Q: What does r²SCAN+rVV10 give for a surface Cu atom (bonded to H and 8 Cu, and to Ge of the adsorbate; 0.1 Å above the adsorbate-free surface's top heavy atom; one of 3 alike) beside reacted GeH4 (split into GeH3 (on Cu) and H (on Cu)) on bare Cu(100) (coverage 0.99 per nm²) (remark: other products may be lower)?
A: The bond length d(Cu-H) is 1.65 Å, the minimum bond distance r<sub>min</sub>(Cu–Cu) is 2.45 Å, the largest bond length d(Cu–Cu) is 2.73 Å and the copper–germanium bond distance to the adsorbate is 2.48 Å.